DFT results

Formula  Space group  Case  Theory  Remark  Result  expt.
ScCo2In  P4/mmm  neutral Sc vacancy defect, 32-atom cell  HSE  -  density of states within about 0.4 eV of the Fermi level 0.344 states/eV per atom  -
VMoS2TeSe  Pm  -  MACE-MPA-0 (machine-learned potential)  doubtful: it includes the strain energy of another functional's geometry  formation energy -0.64 eV per atom  -
AgAlO2  Pna21  Au-on-Ag substitution, 1 in 8  r2SCANh  -  calculated widest gap near the Fermi level 2.185 eV; calculated gap between filled and empty levels 2.185 eV  undoped AgAlO2 (orthorhombic β, Pna21): band gap 2.95 eV
CdGeN2  -  (010) film, about 14 Å thick (on the ordered crystal's own axes), with Mg for the outermost Cd  HSE  -  calculated smallest direct gap 2.319 eV  -
Ge3PO4F3  P1  neutral F self-interstitial, 33-atom cell  HSE  -  largest shift of a host atom 0.847 Å  -
Ga3AlN2As2  P3m1  Te substituting for As (next to 4 Ga), 25% Te  GGA-PBEsol  -  mean distance from the doped site to its 4 nearest neighbours 3.211 Å; change in volume per atom 3.448 %  -
Ag7In6  R-3m  neutral Ag vacancy (6-fold site), 26-atom cell, Ag-rich  DFT-LDA  doubtful: it includes the strain energy of another functional's geometry  formation energy 0.92 eV  -
SnHfNb2S8  P2/m  neutral S vacancy (next to 1 Nb and 2 Sn), 24-atom cell, from the pure elements  rVV10  -  formation energy 0.93 eV  -
WTi2IrO8  Cmm2  neutral O vacancy defect (site 4 of 4), 24-atom cell, from the pure elements  GGA-PBEsol  doubtful: the cell isn't fully relaxed  formation energy 4.39 eV  -
Sr2Mg2GaSn  P21/m  -  HISS  -  density of states within about 0.4 eV of the Fermi level 0.354 states/eV per atom  -
cubic perovskite BaZrO3  -  Y-on-Ba substitution, 1 in 8  GGA-PBEsol  doubtful  substitution energy 1.28 eV  -
In3Se4  C2/m  -  HSE  -  calculated band gap 0.00 eV  In3Se4 (phase not stated): optical gap 0.55 eV (approximate, self-doped n-type)
Ge2Bi2Te5  P1  neutral Te vacancy defect (site 6 of 10), 36-atom cell  LAK  -  calculated widest gap near the Fermi level 0.320 eV; calculated gap between filled and empty levels 0.320 eV  -
Y2GaSi2(100) slab  Immm  8.0 Å film  GGA-PBEsol  -  calculated band gap 0.00 eV  -
HfMn6Sn6(10-11) slab  P6/mmm  4.1 Å film  AM05  -  density of states within about 0.2 eV of the Fermi level 0.903 states/eV per atom; spin polarisation near the Fermi level 4.47 %; largest spin moment on one atom 3.204 μB  -
NiTl2OsO6  Fm-3m  neutral Ni vacancy defect, 40-atom cell  PBEsol+DMFT  not the ground state  largest lasting moment of a d shell in the paramagnet 1.881 μB; largest instantaneous moment of a d shell 1.920 μB  -
MnPd12Au3  P4/mmm  -  OFR2  doubtful  spin polarisation near the Fermi level 0.41 %  -
Al5P2As2Sb(11-20) slab  R3m  6.0 Å film  HSE  -  surface energy 0.81 J/m²  -
CoAg  P-3m1  -  N12  -  density of states within about 0.4 eV of the Fermi level 0.781 states/eV per atom; spin polarisation near the Fermi level -61.10 %; largest spin moment on one atom 1.661 μB  -
V2Pt3Pd(100) slab  Cmmm  7.7 Å film  MACE-MPA-0 (machine-learned potential)  -  surface energy 2.04 J/m²  -
TiZn6(0001) slab  R-3m  13.8 Å film  GGA-PBEsol  -  density of states within about 0.2 eV of the Fermi level 0.495 states/eV per atom  -
La6ZnIn5  Cmmm  -  GGA-PBEsol  -  volume 28.9 Å³ per atom  -
TiCo2Sn(110) slab  P4/mmm  4.3 Å film  GGA-PBEsol  -  work function 4.58 eV  -
Sr3PbTe4  P4/mmm  neutral Pb vacancy defect, 32-atom cell  r²SCAN  -  mean outward shift of the defect site's first shell of neighbours 0.176 Å; largest shift of a host atom 0.267 Å  -